DFT results

(2×1)-reconstructed Si(100) carrying one F on every dimer atom, etch step F(g) → F (on its neighbour Si), with the surface's Si-Si parted (the first reaction of F• near the C-Si back bond of (*Si)2CF2; once the site has reacted with 1 F2; C in place of the reacting Si atom), periodic surface cell, 1.18 nm² in area by RPBE//r2SCAN+rVV10 (remark: r2SCAN+rVV10 missed its lab check on barriers; a barrierless path may exist; a lower path may exist; another bond may react more easily; its electronic state is in doubt; semilocal DFT tends to lower or remove radicals' barriers; the etchant has already bound at the start; the path was followed in a higher electronic state; the saddle covers only part of the step; the saddle may be that of another motion) -> reverse reaction barrier 0.38 eV
hexagonal lanthanum(III) oxide (P-3m1, #164), H interstitial adjacent to a Hf-for-La substitution, q = 0, 4-fold coordinated O site, host O–La bond lengths 2.37–2.45 Å by r2SCAN meta-GGA (remark: such values missed their lab check, which had only other elements) -> La 3d binding energy shift relative to defect-free bulk in the initial-state approximation (single atom 1.9 Å from the defect centre) 0.01 eV, La 3d ΔBE (initial state, defective minus perfect crystal, 2-atom average at 3.3 Å from the defect center) 0.01 eV, La 3d ΔBE (initial state, defective minus perfect crystal, 2-atom average at 3.4 Å from the defect center) 0.21 eV, La 3d ΔBE (initial state, defective minus perfect crystal, 2-atom average at 4.3 Å from the defect center) 0.23 eV, La 3d ΔBE (initial state, defective minus perfect crystal, 2-atom average at 4.4 Å from the defect center) -0.22 eV
amorphous In2O3, O atom (bonded to 4 In at 2.13 to 2.19 Å), defect-free, quenched sample 7 by HSE06 on r2SCAN geometries (remark: such values missed their lab check; a learned potential made the glass) -> ¹⁷O quadrupole coupling C_Q (eQV_zz/h) -2.60 MHz
tetragonal TaTiN2 (I4_1/amd, #141), V_N–F complex by r2SCAN+rVV10 on rescaled r2SCAN geometries (remark: not checked against measurements; the real crystal is probably full of vacancies, unlike this ideal one) -> common logarithm of the vacancy content per matrix atom that puts half of the F in F–vacancy complexes at 100 °C -45.8, common logarithm of the vacancy content per matrix atom that puts half of the F in F–vacancy complexes at 400 °C -25.6, common logarithm of the vacancy content per matrix atom that puts half of the F in F–vacancy complexes at 800 °C -16.2